Simulation summary

delafossite silver aluminium oxide (space group R3̄m), +1.5% strain applied along the [112̄0] axis by SCAN → mean electron mass 0.52 electron masses
C₁₂H₈AuN₅O₃ (space group C2), under biaxial strain of +1.5% in the (001) plane, other dimensions fixed by rVV10 → mean electron mass 3.48 electron masses
GaBN₂ (space group Aem2) by rev-vdW-DF2 → mean electron mass 0.54 electron masses
PbCaSn₂O₆ (space group P4/mmm) by DFT (r2SCAN) → mean electron mass 0.27 electron masses
BaPbTi2O6 (space group Pmm2), on the lattice of BaPbSn2O6 by DFT (PBEsol) (remark: doubtful) → mean electron mass 0.82 electron masses
BeCdSi₂As₄ (space group I4̄) by mTASK (remark: doubtful) → mean electron mass 0.33 electron masses
Cs₄RbCuSb₂ (space group R3̄m), -1% strain applied along the [11̄00] axis by DFT (r2SCAN) → mean electron mass 0.23 electron masses
C2H6Hg (space group P21/c) by HSE06+D3 (remark: doubtful) → mean electron mass 1.03 electron masses
RbKC₂O₂ (space group Cmcm) by hybrid DFT (HSE06) → mean electron mass 0.62 electron masses
C₁₈H₈B₂N₄O₄ (space group P1̄), at 1 gigapascals by EV93 (remark: doubtful) → mean electron mass 2.57 electron masses
anatase (titanium(IV) oxide) by DFT (PBEsol) → mean electron mass 0.56 electron masses [measured: electron mass = 1 m_e (anatase, approximate)]
MgZnO2 (space group C2/m), -1.5% biaxial strain in the (001) plane by DFT (r2SCAN) → mean electron mass 0.31 electron masses
Cs₂BaCdAs₂ (space group C2) by DFT (r2SCAN) → mean electron mass 0.20 electron masses
K₃Rb₃H₄Cl₂ (space group C2) by DFT (r2SCAN) → mean electron mass 0.64 electron masses
sulfurous oxychloride (SOCl₂) (space group P2₁/m) by r²SCAN+D4 (remark: doubtful) → mean electron mass 2.46 electron masses
Mg₂Zn₃Te₂O₃ (space group P1) by DFT (r2SCAN) → mean electron mass 0.17 electron masses